Calculated properties

| crystal | symmetry | system | functional | remark | result |
|---|---|---|---|---|---|
| Mg4 Nb2 O9 | P-3c1 | - | r²SCAN+rVV10 | - | elongation of the equilibrium morphology 1; equilibrium morphology flatness 1.08; Wulff area fraction of the main facet family 31 %; mean surface energy of the equilibrium morphology 1.50 J/m²; energy of formation of a 5 nm nanocrystal -2.920 eV/atom; ECS sphericity 0.94 |
| Cu1 I2 Li1 | I-42d | - | HSE06+D3 | - | magnetic moment 0.00 μ_B/atom |
| Cl3 K1 Sn1 | Pnma | - | r²SCAN+rVV10 | - | volume 29.7 Å³ per atom |
| O3 Sr2 Zn1 | Immm | - | the study of doping limits (r²SCAN, against HSE06's band edges) | - | Fermi-level limit for hole doping, measured upward from the top of the valence band 0.38 eV; n-type doping limit (E_CBM − E_F) 0.03 eV |
| B2 Bi1 K1 O6 Sr1 | P21/m | (11-2) face, against: Si | HSE06, as a correction to r²SCAN+rVV10 | - | HSE06 ionization potential 5.25 eV; E_vac − E_C (HSE06) 1.09 eV |
| Al1 Be2 C1 N1 | P63/mmc | - | DFT-r2SCAN | - | formation enthalpy -0.71 eV/atom |
| Mg7MnGa8Al8O32 | C2 | - | DFT-r2SCAN | the magnetic order is undecided | magnetic moment 0.09 μ_B/atom |
| Hg1 Rb1 Rh2 Sn5 | I4/mcm | - | DFT-r2SCAN | - | mass per unit volume 7.70 g/cm^3; cohesive energy 3.42 eV/atom; DOS(E_F) 0.299 per eV per atom |